PBEsol on rescaled r2SCAN geometries run on molybdenum (space group Im-3m, #229), point defect O(i), 1 bar O2 atmosphere, in the absence of compound formation (remark: the same calculation in r2SCAN missed its lab check on heats of solution) finished: log10 of the solubility in O atoms per host atom (800 °C) = -2.0
r2SCAN+rVV10 on rescaled r2SCAN geometries run on titanium disilicide (space group Fddd, #70), point defect O(i), 1 bar O2 atmosphere, in the absence of compound formation (remark: not checked against measurements; beyond the dilute limit, so only a formal value) finished: log10 of the solubility in O atoms per host atom (100 °C) = 10.5, log10 of the solubility in O atoms per host atom (400 °C) = 3.8, log10 of the solubility in O atoms per host atom (800 °C) = 0.8